Crystal; Case; Functional; Result
gaseous VEt4; -; PBE0-D3(BJ); "V-L bond length (L bound through C) 2.012 Å; q_IAO of the central V 1.29 e; net atomic charge of the central vanadium atom by Bader partitioning 1.69 e"
VOCl3 + Al(CH3)3 → VO(CH3)Cl2 + Al(CH3)2Cl (gas-phase ligand exchange); -; ωB97X-D3(BJ); "V-C bond length in the first product (bond formed by the reaction) 1.98 Å; Mayer bond order of the new V-C bond in the first product 1.15; Hirshfeld partial charge on the V atom of the first product 0.47 e; length of the new aluminum–chlorine bond in the second reaction product 2.11 Å; Mayer bond order of the new Al-Cl bond in the second product 1.14; Hirshfeld (stockholder) charge on the second product's Al atom 0.58 e"
gaseous V(nPr)Cl3; -; PBE0-D3(BJ); "V-L bond length (L bound through C) 1.969 Å; minimum V-Cl distance from the central atom to a ligand 2.146 Å; longest center-to-ligand V-Cl distance 2.166 Å; q_IAO of the central V 1.19 e; net atomic charge of the central vanadium atom by Bader partitioning 1.79 e"
gaseous V(CF3)Cl3⁺; singlet, cation of: trichloro(trifluoromethyl)vanadium; ωB97X-D3(BJ); "interatomic distance d(V-C) 2.086 Å; distance from central V to ligand Cl 2.042 Å; carbon–vanadium–chlorine angle 102 deg; smallest Cl–V–Cl bond angle 115 deg; max. bond angle Cl-V-Cl 116 deg"